Compound, Symmetry, Method, Result, expt.
C₁₀H₁₀N₄, "P1̄, No. 2", r2SCAN+rVV10, conduction-band effective mass at 24° from [11̄0] 2.6 mₑ; conduction-band effective mass at 9° from [110] 4.3 mₑ; me* at 18° from the ab-plane normal 6.2 mₑ, -
SrTeCl6, R-3, r2SCAN+rVV10, me* in the ab plane 1.5 mₑ; effective mass of electrons along the crystallographic c axis 1.2 mₑ, -
F₆Rb₃Ru, "P1̄, No. 2", r2SCAN meta-GGA, electron effective mass at 8° from the a axis 14 mₑ; conduction-band effective mass at 8° from [011̄] 19 mₑ, -
Cl₆CuNiRb₂, "I4/mmm, No. 139", r2SCAN+U, me* in the ab plane 2.5 mₑ; effective mass of electrons along the crystallographic c axis 14 mₑ, -
C₁₃H₁₂Br₂N₂Zn, "P1̄, No. 2", r2SCAN+rVV10, electron effective mass me* (17° off the b-axis) 6.8 mₑ; me* at 11° from c 7.8 mₑ, -
SnS (tin monosulfide), "P3m1, No. 156", r2SCAN+rVV10, me* in the ab plane 0.36 mₑ; effective mass of electrons along the crystallographic c axis 0.50 mₑ, "SnS (orthorhombic, Pnma): electron mass 0.45 m_e (density-of-states)"
Tl2HgBr2Cl2, C2/m, r2SCAN+rVV10, me* at 15° from c 0.68 mₑ; electron mass transverse to that direction 0.36 mₑ, -
Rb3Pa2UN6, C2/m, r2SCAN meta-GGA, conduction-band effective mass normal to the (001) plane 1.2 mₑ; a-axis electron effective mass 1.9 mₑ; electron effective mass along b 1.9 mₑ, -
LiO₈W₂Yb, "P2/c, No. 13", r2SCAN meta-GGA, effective mass of electrons along the crystallographic c axis 19 mₑ, -
CsCu₂RbS₂, "P2₁/m, No. 11", r2SCAN+rVV10, electron effective mass along b 0.17 mₑ; me* at 8° from the ab-plane normal 1.1 mₑ; electron effective mass at 8° from the a axis 1.1 mₑ, -
MoRb₂Se₄, "Pnma, No. 62", r2SCAN+rVV10, electron effective mass along b 0.62 mₑ; effective mass of electrons along the crystallographic c axis 1.3 mₑ; a-axis electron effective mass 1.6 mₑ, -
CEu₂F₂N₂, "P3̄m1, No. 164", r2SCAN meta-GGA, me* in the ab plane 0.81 mₑ; effective mass of electrons along the crystallographic c axis 1.4 mₑ, -